First-principles data

Task: estimate the r²SCAN+rVV10 result for the reaction SiH4(g) → SiH3* + H* (dissociative adsorption) at the two atoms of one dimer (bare Si and bare Si) on clean Si(001)-2×1 at an in-plane strain of −1.5% (2.29 nm² surface cell) (remark: not checked against measurements).
Answer: adsorption energy before reaction (negative if bound) -0.41 eV and reaction energy (from the separated reactants to the product) -2.24 eV

Q: What does HSE06-D3(BJ)//r²SCAN+rVV10 give for the reaction O-Si(nPr)(OMe)2* + H2O → O-Si(OH)(OMe)2* + C3H8 (co-reactant's ligand exchange; following O-H* + Si(nPr)(OMe)3 → O-Si(nPr)(OMe)2* + MeOH; the grafted Si is bonded to one O of the surface) on low-cristobalite SiO2(101) with 4.9 single silanol groups per square nanometre (1.63 nm² surface cell) (remark: not checked against measurements)?
A: The adsorption energy before reaction (negative if bound) is -0.60 eV, the reaction energy (from the separated reactants to the separated products) is -0.96 eV, the reaction energy (from the separated reactants to the separated products, at the best site found) is -1.04 eV, the reaction energy (from the separated reactants to the adsorbed products, before desorption) is -1.27 eV and the desorption energy of the gaseous product is 0.32 eV.